wurtzite-type AlN with lutetium substituted on 33.3% of the cation sites, (0001) film at -1% biaxial strain, one quasi-random Al32Lu16N48 cell, single domain; LDA (remark: the same calculation in r2SCAN+rVV10 missed its lab check); piezoelectric constant d33,f of a clamped film (along its normal): 8.52 pm/V
zinc monoxide [P6₃mc], N_O at the inversion domain boundary with the IDB* structure on the (10-10) plane, charge -1; HSE06 on r2SCAN geometries (remark: not checked against measurements); segregation energy (on the site nearest the fault plane, negative if bound): 0.132 eV; segregation energy (on the lowest site near the fault, negative if bound): -0.049 eV
rutile TiO2 with 1 Sn for Ti in 8 formula units, (101) film clamped to the lattice of RuO2, space group P-1; r2SCAN+rVV10 (remark: not checked against measurements; for one orientation of the dopants); share of O in the valence band edge: 0.99; share of Ti in the conduction band edge: 0.93; share of O in the conduction band edge: 0.06
polar o-phase (Pca21) HfO₂ (101) film with 3 layers of metal ions and vacuum on both sides, polar axis c, bare, faces named by its polarization as cut; r2SCAN+rVV10 (remark: not checked against measurements; the film left that phase as it relaxed, and what it became depends on the search); effective coordination number in cation layer 1 (counted from the polarization's positive face): 4.9; effective coordination number in cation layer 2 (counted from the polarization's positive face): 5.8; effective coordination number in cation layer 3 (counted from the polarization's positive face): 4.9
a-In–Ga–Zn–O with cation ratio In:Ga:Zn = 1:3:2, Ga atom (bonded to 4 O at 1.81 to 1.89 Å) (the lower in coupling of 2 such), defect-free, quenched sample 7; r2SCAN (remark: such values missed their lab check; a learned potential made the glass); quadrupole coupling C_Q of ⁷¹Ga: -6.9 MHz; field-gradient asymmetry η: 0.42
amorphous gallium-zinc oxide (5:1 Ga:Zn), O atom (neighbours Ga at 1.87 Å (which has 3 O), Ga at 1.88 Å (4 O), Ga at 2.09 Å (5 O); 2.49 Å from the defect) at an O vacancy (charge +1; the missing O was bonded to 3 Ga and 1 Zn; nearest metals Ga at 1.7 Å, Ga at 2.1 Å, Ga at 2.1 Å, Zn at 2.7 Å and Ga at 3.5 Å); r2SCAN (remark: a learned potential made the glass; this form is never the stable one in HSE06); net s spin on the atom (in its PAW sphere): 0.006 electrons; net p spin on the atom (in its PAW sphere): 0.053 electrons
hydroxylated α-cristobalite SiO₂(101) with 4.9 single silanols per nm², reaction O-Si(nPr)Cl2* + H2O → O-SiCl2(OH)* + C3H8 (co-reactant's ligand exchange; following O-H* + Si(nPr)Cl3 → O-Si(nPr)Cl2* + HCl; the grafted Si is bonded to one O of the surface), 1.63 nm² cell; HSE06-D3(BJ)//r2SCAN+rVV10 (remark: not checked against measurements); adsorption energy before reaction (negative if bound): -0.73 eV; reaction energy (from the separated reactants to the separated products): -0.85 eV; reaction energy (from the separated reactants to the separated products, at the best site found): -1.04 eV; reaction energy (from the separated reactants to the adsorbed products, before desorption): -1.13 eV; desorption energy of the gaseous product: 0.28 eV
polar orthorhombic (Pca21) ZrO2 with Gd on 6.25% of the cation sites and compensating vacancies on 1.56% of the O sites, stress-free, one quasi-random Zr30Gd2O63 cell, lowest unconstrained path found for polarization reversal in 32 formula units; r2SCAN+rVV10 (remark: 4f levels left out); volume per cation site (at the transition state): 34.37 Å³; theoretical band gap (at the transition state): 4.31 eV
the gas-phase ion-pair formation e⁻ + Ir(SiH3)(CO) → Ir(CO)⁺ + SiH3⁻ + e⁻; r2SCAN-D4//ωB97X-D3(BJ) (remark: not checked against measurements; includes a large, rough spin-orbit shift); thermochemical threshold energy at 0 K: 10.31 eV
wurtzite cadmium(II) selenide [P6₃mc], substitutional phosphorus impurity at the selenium site; r2SCAN+rVV10; unpaired electrons (charge 0): 1; unpaired electrons (charge -1): 0.0
a-MoO₃ surface (4.1 OH nm⁻²) representing the native oxide of molybdenum, reaction O-H* + Ru(tmm)(CO)3 → O-Ru(CO)3(tmm·H)* (Ru(tmm)(CO)3 = tricarbonyl(trimethylenemethane)ruthenium) at a full inhibitor layer of acetic acid (bound by AcOH + OH* → C2H3O2* + H2O; 4.1 per nm²), less one molecule per cell,, 1.46 nm² cell; optB88-vdW//r2SCAN+rVV10 (remark: not checked against measurements; a structure isn't fully relaxed; from a constrained structure, not a true saddle; one patch of a glass that a learned potential made; the reference layer relaxed to a lower form); transition-state energy (relative to the separated reactants): 0.34 eV; activation barrier (from the adsorbed state): 1.05 eV; shift of the transition-state energy by the inhibitor (inhibited less uninhibited surface, each at its best site): 0.34 eV
a regular Si-Si bond near the interface of SiO2 on Si0.75Ge0.25(001) strained to Si, 1.6 Å into the Si0.75Ge0.25 from interface 1, total charge 0, reaction: Si-Si + H2 → Si-H + H-Si; r2SCAN+rVV10 (remark: one path at one site in one model; the reactants have a lower arrangement; not checked against measurements); forward barrier: 1.53 eV; reaction energy (final less initial state): -0.03 eV
a-TiO₂ with an OH site density of 4.1 sites/nm², tricarbonyl(1,3-cyclohexadiene)ruthenium adsorbed, 1.46 nm² cell; transition-state theory on ωB97M-V//r2SCAN+rVV10 (remark: not checked against measurements; one patch of a glass that a learned potential made); Arrhenius activation energy of molecular desorption (250 °C): 0.86 eV; log10 of the rate constant of molecular desorption in s⁻¹ (150 °C): 7.9; log10 of the rate constant of molecular desorption in s⁻¹ (250 °C): 9.8; log10 of the rate constant of molecular desorption in s⁻¹ (350 °C): 11.2; log10 of the rate constant of molecular desorption in s⁻¹ (450 °C): 12.1
SiC (polytype 3C, space group F-43m, dopant P, Si-site dopant occupancy 3.12%, concentration 1.5×10²¹ cm⁻³), periodic array of neutral dopants, at the undoped r2SCAN lattice, no spin-orbit coupling; TASK on r2SCAN geometries (remark: not checked against measurements); theoretical band gap of the undoped host: 1.990 eV
the reaction SiH2CH3* → SiHCH3* + H* on Si-terminated PtSi(011) (axes b < a < c); rev-vdW-DF2; Si-H distance in the transition state (breaking bond): 2.32 Å; magnitude of the transition state's imaginary frequency (rigid slab): 158 cm-1; net Bader charge on the adsorbate in the transition state: 0.00 e; zero-point correction to the forward barrier: -0.05 eV
free pair of neutral carbon and antimony atoms, lowest electronic state found, relative to the separate atoms; scalar-relativistic PBE0 (remark: not checked against measurements; the basis may hold a barely bound electron too tightly); interaction energy (0.15 Å apart): 10048.4 eV